{"formula": "WO3", "sg": "P4/nmm", "measured": "WO3 (P21/c): band gap 2.7 eV (indirect)", "xc": "HSE06 hybrid DFT", "calculated widest band gap in the vicinity of the Fermi level [eV]": 1.689, "calculated energy gap between occupied and unoccupied states [eV]": 1.689}
{"formula": "ZrRh2", "sg": "Pnma", "xc": "HSE06 hybrid DFT", "calculated bandgap [eV]": 0.00}
{"formula": "Li3MgW2Pd18", "sg": "I4mm", "xc": "HSE06 hybrid DFT", "N(E) within ~0.4 eV of EF [states/eV per atom]": 0.503, "mixing energy relative to Mg2WPd9 and Li2WPd9 in the P4/mmm structure [meV per atom]": 3.264}
{"formula": "NbCo2Ni2Ag", "sg": "Imm2", "xc": "r2SCAN meta-GGA", "magnetic moment [Bohr magnetons per atom]": 0.48}
{"formula": "LaNi2Ga5", "sg": "Immm", "xc": "r2SCAN meta-GGA", "formation energy [eV atom⁻¹]": -0.57}
{"formula": "Ti4SiC2", "sg": "Cmcm", "xc": "vdW-DF3-opt2", "N(E) within ~0.4 eV of EF [states/eV per atom]": 0.513}
{"formula": "ordered SnS0.2Se0.8(001) slab", "sg": "I4/mmm", "case": "14.8 Å film", "xc": "HISS", "calculated bandgap [eV]": 0.36}
{"formula": "Chevrel-phase NaMo6Se8", "case": "neutral Se-site vacancy (next to 4 Mo), 30-atom cell", "xc": "DFT-LDA", "N(E) within ~0.4 eV of EF [states/eV per atom]": 0.462}